## cubic CuHfIrSc [F-43m, #216], Mo_Hf, 1 of 8 replaced
r2SCAN results
average DOS within approximately ±0.4 eV of the Fermi level: 0.626 states/eV per atom